Computed values

1. GeSi3 (P-4m2), Li on Ge's site, an ordered alloy: r2SCAN meta-GGA (remark: this charge state isn't settled) nearest-neighbor Li-Si distance (charge state 0) 2.42 Å, off-center displacement of Li (charge state 0) 0.22 Å, nearest-neighbor Li-Si distance (charge state -1) 2.32 Å, off-center displacement of Li (charge state -1) 0.55 Å
2. H2S adsorbed on Si(111), with one F on each top Si atom, coverage 0.87 per nm², intact: RPA+rSE@PBEsol//r2SCAN+rVV10 (remark: not checked against measurements; an idealized termination) energy of adsorption, negative when adsorption is favorable -0.18 eV
3. second transition state in the aqueous cleavage of the Si-Si bond of Si(OH)3-SiH3 (a cluster model of silicon) by water (helped by HF), 3 further explicit waters, etchant at 1 mol/L, associative path; at this point: Si-Si breaks and 5 H transfers: B3LYP-D4/C-PCM distance between the central Si and the leaving Si 3.141 Å, magnitude of the unstable-mode frequency 129 1/cm
4. (110) ZnF2 surface, reaction Zn(NMe2)2* → Zn vacancy + Zn(NMe2)2(g) at a top Zn atom (originally bonded to 5 F), 1.65 nm² supercell: RPBE//r2SCAN+rVV10 (remark: not checked against measurements; a state may be metastable) ΔE_des of the etch product 0.89 eV
5. single-layer WSe2 with an amorphous Al2O3 overlayer, Al atom (bonded to 4 O at 1.69 to 1.87 Å; 2.0 Å into the amorphous Al2O3 from the interface) in a stack: HSE06 on HSE06+D3(BJ) geometries (remark: one small model of the interface) net charge on Al from ground-state IAO population analysis 1.30 e
6. TiO2 in the rutile structure with Y on 2 of the Ti sites and 1 O site left vacant in 8 formula units, (110) film with in-plane lattice fixed to IrO2, most favorable arrangement found, P1 symmetry, a ≤ b in the ideal rutile frame: DFT-LDA (remark: not checked against measurements; the rutile cell is partly reconstructed; for one orientation of the dopants) cell length a 4.334 Å, unit-cell edge length b 4.823 Å, c lattice parameter 3.145 Å, V/Z 32.47 Å3, maximum deviation of the cell angles from 90° 9.0 °
7. Ge DB backed by three O atoms near the Ge(001)/GeO2 interface, 3.7 Å into the amorphous GeO2 from interface 2, total charge 0, reaction: Ge• + H2 → Ge-H + H: LC-ωPBE + transition-state theory with a kT/h prefactor (remark: one path at one site in one model; not checked against measurements) log10 of the ZPE-corrected forward rate constant in s⁻¹ at 125 °C -0.1, log10 of the ZPE-corrected forward rate constant in s⁻¹ at 400 °C 5.5, base-10 logarithm of the reverse rate constant (s⁻¹) including zero-point energy at 125 °C 9.8, base-10 logarithm of the reverse rate constant (s⁻¹) including zero-point energy at 400 °C 11.3
8. wurtzite GaN, silicon-on-gallium substitution, q = +1, defect density 1×10²⁰ cm⁻³, without phonon-carrier scattering, orientational average: r2SCAN + T-matrix and Boltzmann transport (remark: this method missed its lab check on dopants that give free carriers; the defect's scattering is probably a little low) κph at T = 200 K 260 W/m-K, κph at T = 400 K 119 W/m-K, κph at T = 600 K 79.6 W/m-K
9. gas-phase reaction RhCp(CO)(PEt3) → RhCp(CO) + PEt3: a collision-limit estimate on ωB97M-V//PBE0-D3(BJ) (remark: not checked against measurements; a ground state's spin is unsure) log10(k∞,max/s⁻¹) at 200 °C -7.9, log10(k∞,max/s⁻¹) at 300 °C -3.0, log10(k∞,max/s⁻¹) at 400 °C 0.4
10. monoclinic (P21/c) HfO2 with Y on 12.5% of the cation sites and compensating vacancies on 3.12% of the O sites, with the dopants clustered on neighbouring sites, no external stress, supercell composition Hf28Y4O62: HSE06 hybrid DFT (remark: not checked against measurements) calculated bandgap (counting any defect levels) 5.34 eV
11. amorphous indium gallium oxide with an atomic In:Ga ratio of 1:1, O atom (neighbours Ga at 1.82 Å (which has 4 O), In at 2.13 Å (5 O), In at 2.34 Å (6 O); 3.25 Å from the defect) at an O vacancy holding two H (charge 0; as two H on metals; the missing O was bonded to 2 In and 1 Ga; nearest metals Ga at 1.9 Å, In at 2.1 Å, In at 2.2 Å, Ga at 3.6 Å and In at 3.7 Å): r2SCAN ΔSCF (remark: not checked against measurements; a learned potential made the glass) oxygen 1s core-level binding energy minus its mean value in the film without defects -0.33 eV
12. Pt in place of one Ti atom in the top plane of the Ti(0001) surface: rev-vdW-DF2 (remark: this method missed its lab check on pure metals; magnetic, but relaxed without spin) substitution energy E_sub (Pt on the Ti site, elemental solid reference states) -2.09 eV, E_seg (vs. equivalent site 4.5 Å deep, negative when this site is preferred) -0.22 eV